Simulation summary

| crystal | system | functional | remark | result |
|---|---|---|---|---|
| pristine p(2×2)-reconstructed Si(100) with buckled dimers | Pt atom (in C2H6Pt; bonded to 2 C, and to 2 Si of the surface) of reacted Pt(MeCp)Me3 (split into C8H13Pt (on Si) and CH3 (on Si)), adsorbate coverage of 0.85 per nm² | r2SCAN ΔSCF on r2SCAN+rVV10 geometries | not checked against measurements; other products may be lower; less sure for a transition metal in a compound | core-level Pt 4f7/2 binding-energy shift (relative to Pt bonded to 8 C in gaseous Pt(MeCp)Me3) -1.17 eV; initial-state part of the Pt 4f7/2 shift (relative to Pt bonded to 8 C in gaseous Pt(MeCp)Me3) 0.93 eV; final-state (screening) part of the Pt 4f7/2 shift (relative to Pt bonded to 8 C in gaseous Pt(MeCp)Me3) -2.10 eV |
| adsorbate-free W (110) facet | Pt atom (in C8H13Pt; bonded to 4 C, and to 4 W of the surface) of reacted Pt(MeCp)Me3 (split into C8H13Pt (on W) and CH3 (on W)), adsorbate coverage of 0.88 per nm² | r2SCAN ΔSCF on r2SCAN+rVV10 geometries | not checked against measurements; other products may be lower; less sure for a transition metal in a compound | core-level Pt 4f7/2 binding-energy shift (relative to Pt bonded to 8 C in gaseous Pt(MeCp)Me3, after adding the adsorbate-free surface's work function) -1.48 eV; initial-state part of the Pt 4f7/2 shift (relative to Pt bonded to 8 C in gaseous Pt(MeCp)Me3, after adding the adsorbate-free surface's work function) 1.42 eV; final-state (screening) part of the Pt 4f7/2 shift (relative to Pt bonded to 8 C in gaseous Pt(MeCp)Me3, after adding the adsorbate-free surface's work function) -2.90 eV |
| adsorbate-free Ru (0001) facet | Pt atom (bonded to 6 C, and to Ru of the surface) of intact adsorbed Pt(MeCp)Me3, adsorbate coverage of 0.99 per nm² | PBEsol ΔSCF on r2SCAN+rVV10 geometries | not checked against measurements; partly dissociated, with a bond stretched by over 18%; at best metastable, as a reacted form is lower; less sure for a transition metal in a compound | core-level Pt 4f7/2 binding-energy shift (relative to Pt bonded to 8 C in gaseous Pt(MeCp)Me3, after adding the adsorbate-free surface's work function) -0.76 eV |